First-principles data

DFT-r2SCAN predicts that NbW2Cr (F-43m) has an Im ε_inter at ħω = 3 eV of 22 and an Im ε_inter at ħω = 5 eV of 18.

DFT-r2SCAN gives PdAg2Al6 (Immm) an Im ε_inter at ħω = 3 eV of 23 and an Im ε_inter at ħω = 5 eV of 4.5.